Simulation summary

At the DFT-r2SCAN level, the (100) surface of GdPd2P2 (I4/mmm, tetragonal) (8.2 Å thin film) shows a largest spin moment on one atom of 7.119 μB.

According to PET-OMat-S (machine-learned potential), CaLa3In4 (I4mm, tetragonal) has a transverse speed of sound in a polycrystal of 1.890 km/s and an elastic Debye temperature of 200.8 K.

At the DFT (LDA) level, a two-dimensional crystal of Ta3CrTe3Se5 shows a mean distance to the nearest neighbour of 2.518 Å, a height between the outermost atoms of 4.124 Å, a lattice constant a of 3.410 Å, a lattice constant b of 11.71 Å, a mean distance from Se to its 3 nearest neighbours of 2.520 Å and a mean distance from Te to its 3 nearest neighbours of 2.765 Å.

At the LAK level, WTeMo2O12 (Cm, monoclinic) shows an electron effective mass of 0.59 electron masses.

At the revPBE level, a neutral Ru vacancy in RuAl (R-3m) (under +1% of biaxial strain in the (111) plane, 32-atom cell, Ru-rich) (remark: doubtful: it includes the strain energy of another functional's geometry) shows a formation energy of 1.56 eV.

According to DFT-PBE, the (111) surface of antifluorite Mg2Sn (Fm-3m) (3.9 Å film) has a mean distance to the nearest neighbour of 2.887 Å, a distance between the film's outermost nuclei of 1.558 Å and a shortest distance between two atoms of 2.887 Å.

According to DFT-r2SCAN, ordered Sb2Se0.5S0.5Te2 (Pm, monoclinic) has a highest zone-centre vibration of the computed cell of 265.9 cm⁻¹ and an energy of mixing from Sb2SeTe2 and Sb2STe2 in the P21/m structure of 0.585 meV/atom.

According to DFT (LDA), the (11-20) surface of AlCu (R-3m) (8.3 Å film) has a work function of 4.68 eV.